We ran HSE06 hybrid DFT on a zirconium-on-hafnium substitution neighboring an indium-on-hafnium substitution in monoclinic HfO2 (defect charge 0, electron spin 1/2, point symmetry ~C1) and found that its net spin on all the Hf atoms is -0.03 electrons, its net spin on all the In atoms is 0.00 electrons, its net spin on all the O atoms is 1.03 electrons and its net spin on all the Zr atoms is 0.00 electrons.
When the band of the Hf-O stretch of OH bonded to Hf (mixed with the bend of OH bonded to Hf; the lower in wavenumber of 2 such; 2 modes per cell) at the reacting site before the step Hf-O-H* + ZrCl4 → Hf-O-ZrCl3* + HCl (earlier: HfCl4 binds at O-H and loses Cl as HCl, then H2O replaces the grafted group's Cl with OH, releasing HCl (three times)) on α-cristobalite SiO2(101) surface with 4.9 single silanol groups per nm² (A_cell = 1.6 nm²) is calculated with rev-vdW-DF2 (remark: not checked against measurements), the infrared intensity (per cell, field normal to the surface) is 5.2 km/mol.
We ran r2SCAN+rVV10 on the band of the symmetric N-H stretch of NH2 bonded to Hf (2 modes per cell) at the reacting site after the step N-Hf(NH2)(NMe2)2* + NH3 → N-Hf(NH2)2(NMe2)* + HNMe2 (earlier: Hf(NMe2)4 binds at N-H and loses NMe2 as HNMe2, then NH3 replaces the grafted group's NMe2 with NH2, releasing HNMe2) on (0001) face of beta-Si3N4 carrying 6.0 NH2 sites and 6.0 NH sites per nm² (A_cell = 1.5 nm²) (remark: such values missed their lab check in r2SCAN+rVV10; the product may have lower forms) and found that its harmonic wavenumber (intensity-weighted mean) is 3504 cm-1, its anharmonic wavenumber (Morse estimate) is 3346 cm-1 and its harmonic wavenumber with D in place of H is 2534 cm-1.
When the 14 O atoms (those within 4 Å of the defect) at an O vacancy holding one H (charge -1; as H on metal; the missing O was bonded to 1 In and 2 Zn; nearest metals Zn at 1.7 Å, Zn at 1.9 Å, In at 2.1 Å, Zn at 3.3 Å and Zn at 3.5 Å) in amorphous In-Zn oxide (In:Zn = 1:1) is calculated with r2SCAN meta-GGA (remark: not checked against measurements; a learned potential made the glass; it may ionize in a larger cell; metals trap two of the electrons, and in HSE06 such forms are almost never as stable as charge +1; without the cell's charged background, about 0.2 eV higher per unit of positive charge), the mean initial-state O 1s binding-energy shift (relative to the same atoms without the defect) is 0.04 eV.
We ran optB88-vdW//rev-vdW-DF2 on the reaction Hf(N(CH3)2)CpN* + H* → HfCpN* + HN(CH3)2* on Hf/N-terminated HfN(100) (remark: the same calculation in rev-vdW-DF2 missed its lab check; the saddle is only one stage's, and another may be higher; DFT didn't follow the whole path) and found that its activation barrier from the separately adsorbed reactants is 2.25 eV.
We ran HSE06 hybrid DFT on a phosphorus-on-oxygen substitution in rutile GeO2 (chemical potentials referenced to the elemental phases) (remark: not checked against measurements) and found that its formation energy with Fermi level in mid gap is 5.28 eV, its most stable charge with Fermi level in mid gap is 5 e, its formation energy with Fermi level at valence band top (charge +5) is -4.16 eV, its formation energy with Fermi level at valence band top (charge +3) is -0.14 eV, its formation energy with Fermi level at valence band top (charge +1) is 5.12 eV and its formation energy with Fermi level at valence band top (charge 0) is 7.76 eV.
When the gold interstitial in rutile MgF2 (P4_2/mnm, No. 136) is calculated with HSE06 hybrid DFT (remark: a further charge may be stable; a lower state may be missing; the carriers may be the host's own; a charge may not be stable; the guest may have taken a host atom's site; this method missed its lab check), the highest stable charge is 3 e.
We ran r2SCAN meta-GGA on Ir segregated to the coincidence interface between Mo(001) and TiN(001) (one solute per 0.79 nm² of interface, lattice-matched at 8:9 surface cells with a 45° twist, mismatch strain of -0.7% and -0.7% taken up by TiN) (remark: this method missed its lab check; an idealized interface, with no sites tried inside the TiN; may not be fully relaxed) and found that its Rice-Wang change in the work of separation per solute atom (negative if embrittling) (solute on the TiN fracture surface) is 5.12 eV and its change in the work of separation per area (solute on the TiN fracture surface) is 1.03 J/m².
We ran DD-RSH-CAM on the potassium interstitial in cubic AlP and found that its distance from the K atom to its nearest neighbour, Al (charge +1) is 2.61 Å.
We ran r2SCAN meta-GGA on a beryllium-on-gallium substitution neighboring an aluminum-on-gallium substitution in wurtzite GaN (q = -1) and found that its Bader charge of N (one atom 1.0 Å from the defect's centre) is -1.94 e, its Bader charge of N (one atom 2.0 Å from the defect's centre) is -1.73 e, its Bader charge of N (mean over 2 atoms 2.5 Å from the defect's centre) is -1.81 e, its Bader charge of Ga (mean over 4 atoms 2.7 Å from the defect's centre) is 1.60 e, its Bader charge of N (mean over 2 atoms 3.0 Å from the defect's centre) is -1.73 e and its Bader charge of N (one atom 3.3 Å from the defect's centre) is -1.80 e.
When a boron-on-silicon substitution neighboring an aluminum-on-silicon substitution in 4H-SiC (most favourable atomic arrangement for each defect charge) is calculated with r2SCAN meta-GGA (remark: not checked against measurements), the relaxation volume (charge 0) is -1.1 Å³, the slope of the formation energy with tensile biaxial strain in the (001) plane (charge 0) is 45 meV/%, the slope of the formation energy with tensile strain under uniaxial stress along [100] (charge 0, minimum over orientations) is -16 meV/% and the slope of the formation energy with tensile strain under uniaxial stress along [100] (charge 0, maximum over orientations) is 35 meV/%.
We ran r2SCAN-D4//ωB97X-D3(BJ) on the gas-phase dissociative ionization e⁻ + Hf(OMe)4(OMe2) → Hf(OMe)3(OMe2)⁺ + OCH3 + 2 e⁻ (remark: not checked against measurements) and found that its thermochemical threshold energy at 0 K is 9.01 eV.
When an ordered monolayer of the carboxylic acid C12H22O2 (R-COOH → RCOO* + ½ H2, R = undec-10-enyl) on bare Ta(110) substrate (areal density 5.21 nm⁻², 2-molecule supercell) is calculated with rev-vdW-DF2 (remark: this kind of calculation missed its lab check; such tilts were far too large; a carboxylate has bent over, and binds through its carbon too), the mean tilt of the tails from the surface normal is 29.5 degrees.
We ran r2SCAN meta-GGA on Hf0.5Zr0.5O2 in the polar orthorhombic Pca2_1 structure doped with Si at 6.25% of cation sites and containing uncompensated O vacancies at 1.56% of O sites (stress-free, single Hf15Zr15Si2O63 special quasirandom structure, collective polarization reversal through the Pbcm intermediate with oxygen crossing the cation planes) (remark: not checked against measurements) and found that its switching barrier is 197.5 meV per formula unit, its energy of the reversed state relative to the start, with the dopants left in place is 1.2 meV per formula unit and its spontaneous polarization (half the charge switched along c) is 85.2 μC/cm².
We ran r2SCAN meta-GGA on interstitial oxygen in monoclinic ZrO2 (P2_1/c, No. 14) (total magnetic moment 0 μB for q = 0 and 1 μB for q = -1) (remark: a lower electronic state was found; one charge is never the lowest (negative U); from an extrapolated curve; such values missed their lab check) and found that its relaxation energy (charge -1, from the geometry of charge 0) is 3.25 eV.
When a rhodium-on-tantalum substitution in B1 TaC is calculated with DFT (PBEsol) (remark: not checked against measurements), the relaxation volume is -1.0 Å³, the slope of the formation energy with tensile biaxial strain in the (001) plane is 34 meV/% and the slope of the formation energy with tensile strain under uniaxial stress along [100] is 15 meV/%.